Simulation summary

Within PET-OMAD-S (machine-learned potential), rhombohedral PdAuAl4 [R-3m] is found to have a lowest optical-branch frequency at the BZ center (negative for an imaginary mode) of 76.33 1/cm.
Within BLYP, rhombohedral Li4CdP2 [R-3m] is found to have a lowest optical-branch frequency at the BZ center (negative for an imaginary mode) of 58.16 1/cm.
rhombohedral CoCuSi4 [R-3m] was studied in PET-OMat-S (machine-learned potential), where its lowest optical-branch frequency at the BZ center (negative for an imaginary mode) equals 89.82 1/cm.
Within PBEsol, tetragonal ordered Mg0.8Zn0.2O [I4/mmm] is found to have a lowest optical-branch frequency at the BZ center (negative for an imaginary mode) of 130.6 1/cm and an average ε_∞ of 3.560.
orthorhombic ordered TiSi0.5Sn0.5 [Pmn21] was studied in PET-MAD-S 1.6 (machine-learned potential), where its lowest optical-branch frequency at the BZ center (negative for an imaginary mode) equals 77.86 1/cm.
Within PET-MAD-S 1.6 (machine-learned potential), rhombohedral KLuF4 [R-3m] is found to have a lowest optical-branch frequency at the BZ center (negative for an imaginary mode) of 84.67 1/cm.
Within MACE-MPA-0 (machine-learned potential), trigonal CoPdNi [P3m1] is found to have a lowest optical-branch frequency at the BZ center (negative for an imaginary mode) of 98.94 1/cm.
orthorhombic ordered NiGe0.5Si0.5 [Pmc21] was studied in PBE, where its lowest optical-branch frequency at the BZ center (negative for an imaginary mode) equals 122.0 1/cm.
rhombohedral In2Ga2AlP5 [R3m] was studied in PBE, where its lowest optical-branch frequency at the BZ center (negative for an imaginary mode) equals 44.67 1/cm.
trigonal InGaNAs [P3m1] was studied in MACE-MPA-0 (machine-learned potential), where its lowest optical-branch frequency at the BZ center (negative for an imaginary mode) equals 69.97 1/cm.
Within PET-OMat-S (machine-learned potential), PbSnSTe [R3m] is found to have a lowest optical-branch frequency at the BZ center (negative for an imaginary mode) of 28.70 1/cm.
orthorhombic TiMoN [Imma] was studied in PBEsol, where its lowest optical-branch frequency at the BZ center (negative for an imaginary mode) equals 130.6 1/cm.